Simulation summary

1. m-phase HfO2(001) on an amorphous SiO2 layer, O atom (bonded to 4 Hf at 2.14 to 2.31 Å; 2.3 Å from the defect's centre; 5.2 Å into the monoclinic HfO2 from the interface) at an O vacancy (charge +1; spin moment 1 μB; 5.9 Å into the monoclinic HfO2 from the interface) in a stack: PBEsol ΔSCF on HSE06 geometries (remark: atoms' shifts narrowly missed their lab check; one small model of the interface; the mean of any spin-split line) core-level O 1s binding-energy shift (relative to the same atom without the defect) 0.41 eV
2. clean Ti(0001), O atom (in C5HF4O2; bonded to C, and to 3 Ti of the surface; one of 2 alike) of reacted hexafluoroacetylacetone (enol) (split into C5HF4O2 (on Ti), 2 × F (on Ti) and H (on Ti)), coverage 0.84 × 10¹⁴ cm⁻²: RPBE ΔSCF on r2SCAN+rVV10 geometries (remark: not checked against measurements; other products may be lower) core-level O 1s binding-energy shift (relative to O bonded to C in gaseous Hhfac, after adding the adsorbate-free surface's work function) -1.77 eV
3. low quartz (silica), S on the O site paired with Al on the Si site, charge +3, atom: O with 1 Si at 1.77 Å, 1 S at 1.78 Å and 1 Al at 1.85 Å, 1.5 Å from the defect: r2SCAN ΔSCF (remark: such values missed their lab check) core-level O 1s binding-energy shift (relative to the perfect crystal) 4.20 eV, initial-state part of the O 1s shift (relative to the perfect crystal) 5.16 eV, final-state (screening) part of the O 1s shift (relative to the perfect crystal) -0.96 eV
4. Al2O3 on In0.5Ga0.5As(001) with As termination, O atom (bonded to 3 Al at 1.72 to 1.93 Å; 4.1 Å from the defect's centre; 3.3 Å into the amorphous Al2O3 from the interface) at an O vacancy (charge 0; 2.8 Å into the amorphous Al2O3 from the interface) in a stack: PBEsol ΔSCF on HSE06 geometries (remark: atoms' shifts narrowly missed their lab check; one small model of the interface; the alloy is an ordered stand-in) core-level O 1s binding-energy shift (relative to the mean line inside the amorphous Al2O3 without the defect) -0.34 eV, initial-state part of the O 1s shift (relative to the mean line inside the amorphous Al2O3 without the defect) -0.31 eV, final-state (screening) part of the O 1s shift (relative to the mean line inside the amorphous Al2O3 without the defect) -0.03 eV
5. amorphous indium zinc oxide with an atomic In:Zn ratio of 1:2, O atom (neighbours Zn at 2.00 Å (which has 4 O), Zn at 2.01 Å (4 O), Zn at 2.06 Å (4 O), In at 2.06 Å (4 O); 2.26 Å from the defect) at an O vacancy (charge +2; the missing O was bonded to 2 In and 2 Zn; nearest metals Zn at 2.2 Å, In at 2.5 Å, In at 2.6 Å, Zn at 2.7 Å and Zn at 3.1 Å): LAK ΔSCF on r2SCAN geometries (remark: not checked against measurements; a learned potential made the glass; without the cell's charged background, about 0.2 eV higher per unit of positive charge) core-level O 1s binding-energy shift (relative to its element's mean in the defect-free film) 0.65 eV
6. amorphous InGaZnO4 with 6.9 OH per nm², O atom (in BClHO; bonded to H and B; donating an H bond to O) of the adsorbed product of the step O-BCl2* + H2O → O-BCl(OH)* + HCl (earlier: BCl3 binds at O-H and loses Cl as HCl), coverage 0.86 per nm²: r2SCAN ΔSCF on r2SCAN+rVV10 geometries (remark: not checked against measurements; one small patch, and a learned potential made the glass; the surface is metastable, as it has a lower form; the product may have lower forms) core-level O 1s binding-energy shift (relative to O bonded to 2 H in gaseous H2O) -3.07 eV, initial-state part of the O 1s shift (relative to O bonded to 2 H in gaseous H2O) -0.37 eV, final-state (screening) part of the O 1s shift (relative to O bonded to 2 H in gaseous H2O) -2.70 eV
7. amorphous SiO2 on amorphous InGaZnO4, O atom (bonded to 2 Ga at 1.82 to 1.88 Å and 1 Zn at 1.94 Å; 2.8 Å from the defect's centre; 5.6 Å into the amorphous InGaZnO4 from the interface) at an O vacancy with added F (charge +1; 6.4 Å into the amorphous InGaZnO4 from the interface) in a stack: r2SCAN ΔSCF on HSE06 geometries (remark: atoms' shifts narrowly missed their lab check; one small model of the interface) core-level O 1s binding-energy shift (relative to the mean line inside the amorphous InGaZnO4 without the defect) 0.98 eV
8. amorphous Al2O3 film on amorphous InGaZn4O7, O atom (bonded to 3 In at 2.06 to 2.33 Å; 2.1 Å from the defect's centre; 2.5 Å into the amorphous InGaZn4O7 from the interface) at an O vacancy (charge +2; 1.4 Å into the amorphous InGaZn4O7 from the interface) in a stack: PBEsol ΔSCF on HSE06 geometries (remark: atoms' shifts narrowly missed their lab check; one small model of the interface) core-level O 1s binding-energy shift (relative to the mean line inside the amorphous InGaZn4O7 without the defect) 0.15 eV, initial-state part of the O 1s shift (relative to the mean line inside the amorphous InGaZn4O7 without the defect) 0.36 eV, final-state (screening) part of the O 1s shift (relative to the mean line inside the amorphous InGaZn4O7 without the defect) -0.21 eV
9. amorphous ZrO2 film on amorphous Al2O3, O atom (bonded to 4 Al at 1.75 to 2.22 Å; 3.0 Å from the defect's centre; 2.2 Å into the amorphous Al2O3 from the interface) at an O vacancy (charge +2; 3.0 Å into the amorphous Al2O3 from the interface) in a stack: r2SCAN ΔSCF on HSE06 geometries (remark: atoms' shifts narrowly missed their lab check; one small model of the interface; includes a wider rearrangement of the stack; includes this model's interface dipole) core-level O 1s binding-energy shift (relative to the mean line inside the amorphous ZrO2 without the defect) 2.10 eV
10. rutile GeO2 (P42/mnm), Ni on Ge's site, charge 0, atom: O with 1 Ni at 1.87 Å and 2 Ge at 1.87 to 1.91 Å, 1.9 Å from the defect: HSE06 ΔSCF on r2SCAN geometries (remark: such values missed their lab check) core-level O 1s binding-energy shift (relative to the perfect crystal) -0.29 eV
11. non-crystalline In–Ga–Zn oxide with [In]:[Ga]:[Zn] = 2:1:3, O atom (neighbours Ga at 1.86 Å (which has 4 O), Zn at 1.89 Å (4 O), Zn at 2.02 Å (4 O); 3.76 Å from the defect) at an O vacancy holding one H (charge -1; as H on metal; the missing O was bonded to 2 In and 1 Ga; nearest metals Ga at 2.0 Å, In at 2.4 Å, In at 2.4 Å, Zn at 3.1 Å and Ga at 3.1 Å): LAK ΔSCF on r2SCAN geometries (remark: not checked against measurements; a learned potential made the glass; it may ionize in a larger cell; metals trap two of the electrons, and in HSE06 such forms are almost never as stable as charge +1; includes a lasting rearrangement of the glass; without the cell's charged background, about 0.2 eV higher per unit of positive charge) core-level O 1s binding-energy shift (relative to its element's mean in the defect-free film) -0.10 eV
12. amorphous Al2O3 on amorphous In3GaZn2O8, O atom (bonded to 3 Al at 1.79 to 1.85 Å; 2.5 Å from the defect's centre; 5.3 Å into the amorphous Al2O3 from the other interface) at an O vacancy (charge 0; 5.2 Å into the amorphous Al2O3 from the interface) in a stack: PBEsol ΔSCF on HSE06 geometries (remark: atoms' shifts narrowly missed their lab check; one small model of the interface) core-level O 1s binding-energy shift (relative to the same atom without the defect) 0.01 eV, initial-state part of the O 1s shift (relative to the same atom without the defect) 0.40 eV, final-state (screening) part of the O 1s shift (relative to the same atom without the defect) -0.39 eV
13. amorphous Al2O3 between TiN(001) electrodes with 5.2 more O per nm², O atom (bonded to 3 Al at 1.87 to 1.93 Å and 1 Ti at 2.20 Å; bonded to the added Al; 2.1 Å into the amorphous Al2O3 from the electrode's outer plane) at Al on N's site (2.1 Å into the amorphous Al2O3 from the electrode's outer plane) in a stack: r2SCAN ΔSCF (remark: atoms' shifts narrowly missed their lab check; one small model of the interface; the stack has a lower, rebuilt form; includes a wider rearrangement of the stack; atoms move off their sites; the shift's zero is unsure by a few tenths of an eV) core-level O 1s binding-energy shift (relative to the mean line 3 to 5.5 Å from the metal in the amorphous Al2O3 without the defect) 1.22 eV
14. HfO2/SiO2 on Si(110), O atom (bonded to 1 Si at 1.64 Å and 2 Hf at 2.14 to 2.20 Å; 2.4 Å from the defect's centre; 0.6 Å into the amorphous SiO2 from the SiO2/HfO2 interface nearest the channel's upper face) at an O vacancy (charge 0; 1.5 Å into the amorphous HfO2 from the SiO2/HfO2 interface nearest the channel's upper face) in a stack: HSE06 ΔSCF (remark: atoms' shifts narrowly missed their lab check; one small model of the interface) core-level O 1s binding-energy shift (relative to the mean line inside the amorphous SiO2 on the channel's upper face without the defect) -0.21 eV
15. amorphous gallium zinc oxide with an atomic Ga:Zn ratio of 1:1, O atom (neighbours Ga at 1.82 Å (which has 4 O), Ga at 1.84 Å (4 O), Zn at 2.01 Å (4 O); 2.84 Å from the defect) at an O vacancy holding one H (charge +1; as H on metal; the missing O was bonded to 2 Ga and 1 Zn; nearest metals Ga at 1.8 Å, Zn at 2.0 Å, Ga at 2.8 Å, Ga at 3.5 Å and Ga at 3.6 Å): HSE06 ΔSCF on r2SCAN geometries (remark: not checked against measurements; a learned potential made the glass; without the cell's charged background, about 0.2 eV higher per unit of positive charge) core-level O 1s binding-energy shift (relative to its element's mean in the defect-free film) 0.32 eV
16. amorphous indium gallium oxide with an atomic In:Ga ratio of 3:1, hydroxyl's O at an O vacancy holding two H (charge +2): r2SCAN ΔSCF (remark: a learned potential made the glass; without the cell's charged background, about 0.2 eV higher per unit of positive charge; some sites include a lasting rearrangement of the glass) core-level O 1s binding-energy shift (relative to its element's mean in the defect-free film, mean over 8 sites) 1.69 eV, core-level O 1s binding-energy shift (relative to its element's mean in the defect-free film, lowest of 8 sites) 1.14 eV, core-level O 1s binding-energy shift (relative to its element's mean in the defect-free film, highest of 8 sites) 2.41 eV, core-level O 1s binding-energy shift (relative to its element's mean in the defect-free film, mean over the 4 sites where it's bonded to 2 In and 1 Ga) 1.78 eV, core-level O 1s binding-energy shift (relative to its element's mean in the defect-free film, mean over the 3 sites where it's bonded to 3 In) 1.56 eV